DFT results

Crystal & Symmetry & System & Method & Remark & Result \\
\hline
interstitial O near the interface of amorphous HfO2 on amorphous SiO2 & - & 5.0 Å into the amorphous SiO2 from interface 1, bonded to 1 O + 1 Si at charge 0, bonded to 2 Si at charge -2 & TASK & one site in one model; the same calculation in HSE06 missed its lab check & thermodynamic transition level ε(0/-2) relative to the valence band maximum of amorphous HfO₂ 2.90 eV \\
oxidation by aqueous H₂O₂ of the Ge–H bond in SiGe modeled as a GeH(SiH₃)F–H cluster & - & concerted oxidation pathway, an alternative to the lowest one located, 3 additional explicit waters, etchant concentration 1 mol/L & r2SCAN-D4/SMD//B3LYP-D4 & this method missed its lab check; ωB97M-V's barriers for Ge and SiGe are far above those from measured etch rates & effective activation Gibbs energy at 25 °C (maximum rise above the lowest preceding minimum, reactants included) 103.5 kJ/mol \\
4H-CSi & P6₃mc & H-As pair (Hᵢ–As_Si), Si_h site, net magnetic moment 0 μB at q = +2 and 1 μB at q = +1, not the lowest-energy form but a metastable one at q = +1 & HISS & one charge is never the lowest (negative U); the pair isn't bound at some charges; one vibration describes it poorly; from an extrapolated curve; such values missed their lab check & Huang–Rhys factor for lattice relaxation after the charge-state change +2 → +1, evaluated in charge state +1 19 \\
amorphous InGaZnO4 with 6.9 OH per nm² & - & band of the O-H stretch of weakly hydrogen-bonded OH bonded to Ga (one mode per cell) at the reacting site before the step O-H* + WF6 → O-WF5* + HF, 1.2 nm² cell & rev-vdW-DF2 & one small patch, and a learned potential made the glass & mean bond distance of the stretching bonds 0.974 angstrom \\
unsupported 3-cation-layer (100) slab cleaved from ferroelectric o-Hf₀.₅Zr₀.₅O₂ (Pca21) & - & bare faces, alternately stacked Hf and Zr planes, polar direction parallel to c & r2SCAN+rVV10 & not checked against measurements; it may have no barrier to the lower form; only metastable; the k-mesh can miss a band edge & electron affinity E_vac − E_C (bulk E_C, surface with positive bound polarization charge) 3.20 eV; EA (bulk band edge, negative polar face) 3.33 eV \\
the gas-phase dissociative ionization e⁻ + ScCl2(NEt2) → ScCl2 + NEt2⁺ (rearranged) + 2 e⁻ & - & - & r2SCAN-D4//ωB97X-D3(BJ) & not checked against measurements & thermochemical onset at 0 K 9.06 eV \\
surface reaction MoO₂Cl₂_ads → MoO₂Cl_ads + Cl_ads on Mo(321) with 7.2 × 10¹⁴ cm⁻² of preadsorbed CH₃ & - & surface cell area 1.11 nm² & rev-vdW-DF2 & this method missed its lab check on clean surfaces' barriers; the layer rearranges into a higher form than its reference, and a lower one may exist; the barrier may be too high, as the path starts above the reactants' lowest state; the search may have missed a lower arrangement of the layer; no saddle was found on the path & peak energy of the proposed reaction pathway with respect to the adsorbed reactant 0.50 eV \\
bare (1̄11)-oriented monoclinic ZrO₂ surface & - & one impact of a neutral 25 eV Ar atom, normal incidence, impact line 0.79 Å from an O atom 1.2 Å below the top and 1.61 Å from a Zr atom 1.2 Å below the top, slab at 0 K, at peak force on the projectile & r2SCAN molecular dynamics & one trajectory, not a mean & force F exerted on the projectile 24.6 eV/Å; internuclear distance between the projectile and the closest O atom 1.76 angstrom; depth of the incident particle beneath the highest host atom (negative when above) 0.16 angstrom; E_k(projectile) 7.37 eV \\
initially bare anatase TiO2(001), after replacing 5.5 O per nm² by 2 Br each & - & 1.28 nm² cell & rev-vdW-DF2//r2SCAN+rVV10 & a rebuilt layer, which a real surface needn't reach; the starting surface has a lower form & modification-induced vacuum level shift, measured against the potential deep inside the slab 1.36 eV \\
gaseous Li2Pb2(OtBu)6 & - & corresponding to the crystal of space group P21/c with a primitive cell of 2 formula units & rev-vdW-DF2 & - & dipole moment μ 0.00 D; mean Pb-O bond length 2.249 angstrom; mean Li-O bond length 1.991 angstrom; average bridged Li–Li distance 2.623 angstrom \\
hexagonal 2H-MoS₂ (P63/mmc) with Mo sites 3.12% occupied by Re (5.8×10²⁰ dopants/cm³) & - & layered crystal in bulk form, neutral dopant superlattice, r2SCAN+rVV10 cell parameters of the undoped host, SOC excluded & TASK on r2SCAN+rVV10 geometries & not checked against measurements & VBM shift upon doping, with host-core alignment -0.028 eV; valence-band-edge spectral weight after doping 99 %; atom-projected weight of Re at the valence band edge E_V 1.7 %; doping-induced conduction band edge shift (aligned at the host cores) -0.036 eV; Bloch spectral weight of the CB edge 96 %; CBM weight on Re 7.4 % \\
Si(OSiH₃)(OH)F-OSiH₃ + HF₂⁻ + NH₄⁺ reaction (aqueous, Si-O cleavage, SiO₂ cluster model) & - & explicit solvation by 3 extra waters, 1 molar etchant in preassociated form, associative channel & PBE0-D3(BJ)/SMD//B3LYP-D4 & this method missed its lab check; the change with temperature is unreliable & base-10 logarithm of the per-bond Eyring rate in s⁻¹ at 80 °C and a pre-associated etchant concentration of 1 mol L⁻¹ 4.6 \\
clean Al(111) & - & Cu atom (in C5H7CuO2; bonded to O, and to 3 Al of the surface) of the adsorbed product of the step Cu(acac)2 → Cu(acac)* + acac*, coverage 0.91 × 10¹⁴ cm⁻² & RPBE ΔSCF on r2SCAN+rVV10 geometries & not checked against measurements; the product may have lower forms; less sure for a transition metal in a compound & core-level Cu 2p3/2 binding-energy shift (relative to Cu bonded to 2 O and 2 C in gaseous Cu(hfac)(vtms), after adding the adsorbate-free surface's work function) -2.60 eV \\
monoclinic Ga₂O₃ & - & vacancy-Ca pair (V_Ga–Ca_Ga), on a 4-coordinated Ga (⟨Ga–O⟩ = 1.84 Å) and a 6-coordinated Ga (⟨Ga–O⟩ = 2.00 Å), M = 2 μB (q = +2) and 1 μB (q = +1), metastable structure at q = +2, +1 & HISS & one charge is never the lowest (negative U); the same atoms are lower as another defect; may be a broken-symmetry spin state; the carrier changes its orbital on the way; the host also self-traps holes; such barriers missed their lab check, and real ones can be far lower & classical hole trapping barrier from configuration-coordinate potential energy curves, defect charge +1 before capture 0.10 eV; non-radiative hole-capture barrier by Marcus theory, starting from charge state +1 0.10 eV \\
rutile-phase TiO₂ containing 1 Mg in place of Ti and 1 vacant O site per 8 formula units & - & (110) layer lattice-matched by strain to SnO₂, lowest in energy of the arrangements tried, space group P1, parent rutile cell axes with a ≤ b & LDA & the same calculation in r2SCAN+rVV10 missed its lab check; for one orientation of the dopants; the film keeps a shear from its dopants' order; the cell is polar, so this may be a frozen ferroelectric's response; r2SCAN+rVV10 missed a lab check of how strain shifts anatase's soft mode; undoped rutile TiO2 comes out much too soft & wavenumber of the soft transverse optical phonon polarised along a 288 cm⁻¹; relative contribution of the soft mode to the lattice dielectric constant along b 0.13 \\
stibnite Sb2S3 & Pnma & Cl on S's site, on the 4c site with 3 Sb neighbours at a mean 2.75 Å, with the pure elements as reservoirs & HSE06 & not checked against measurements & formation energy ΔE_f with the Fermi level at the center of the bandgap -0.74 eV; thermodynamically stable charge state at E_F = E_VBM + E_g/2 1 e; formation energy at the VBM for charge state +1 -1.66 eV; formation energy at the VBM for charge state -1 1.26 eV \\